* tetragonal Rh5TiSc2B2 in P4/mbm, tetragonal: r²SCAN R at λ = 450 nm 48 %, R at λ = 550 nm 46 %, R at λ = 633 nm 45 %, R at λ = 650 nm 46 %